non-crystalline Hf33.33O66.67, hafnium-site beryllium; HSE06 (remark: this method missed its lab check; a learned potential made the glass); standard deviation over sites of the vertical level above valence band (charge -1 to -2): 0.38 eV
non-crystalline Si0.65B0.35O0.951N0.583; r2SCAN with HSE06's shift (remark: a learned potential made the glass); calculated Tauc gap: 5.396 eV; refractive index at 633 nm: 1.675
non-crystalline Hf0.77Al0.23O1.667N0.145; r2SCAN (remark: a learned potential made the glass); static dielectric constant: 17.985
non-crystalline Si5Te50S45; r2SCAN+rVV10 (remark: a learned potential made the glass; this method failed its lab check; its conductivities tend to be low); Allen-Feldman thermal conductivity at 300 K: 0.142 W/(m K); thermal diffusivity at 300 K: 0.115 mm²/s
non-crystalline As29Ge7Te64; a learned potential; density: 5.382 g/cm³; number density: 29.880 atoms/nm³; mean coordination: 2.589
non-crystalline 44.3SrO-19.8Al2O3-35.9SiO2 (mol%); r2SCAN+rVV10 (remark: a learned potential made the glass; this method failed its lab check; its conductivities tend to be low); Allen-Feldman thermal conductivity (600 K): 0.781 W/(m K)
non-crystalline Si0.69Y0.31O1.342N0.335; r2SCAN+rVV10 (remark: a learned potential made the glass; this method failed its lab check; its conductivities tend to be low); Allen-Feldman thermal conductivity (600 K): 0.978 W/(m K)
non-crystalline Si0.63Y0.24La0.13O0.946N0.58; HSE06 (remark: a learned potential made the glass); calculated gap with tail states: 4.227 eV
amorphous Si89H11 at 2.263 g/cm³; r2SCAN+rVV10 (remark: a learned potential made the glass); Cahill-Pohl minimum thermal conductivity at 300 K: 1.1 W/(m K); Cahill-Pohl minimum thermal conductivity at high temperature: 1.3 W/(m K); longitudinal speed of sound: 7.55 km/s; transverse speed of sound: 4.30 km/s
non-crystalline Ge37Te56Se7; r2SCAN+rVV10 (remark: a learned potential made the glass); harmonic heat capacity (100 K): 0.187 J/(g K); harmonic heat capacity (150 K): 0.212 J/(g K); harmonic heat capacity (200 K): 0.223 J/(g K); harmonic heat capacity (250 K): 0.229 J/(g K); harmonic heat capacity (300 K): 0.232 J/(g K); harmonic heat capacity (400 K): 0.236 J/(g K)
non-crystalline 78.8SiO2-7.9Al2O3-7.9Y2O3-5.5B2O3 (mol%); r2SCAN (remark: a learned potential made the glass); static dielectric constant: 5.749
non-crystalline Si0.8B0.2O0.76N0.76; r2SCAN+rVV10 (remark: a learned potential made the glass); electronic dielectric constant: 3.02; static dielectric constant: 5.69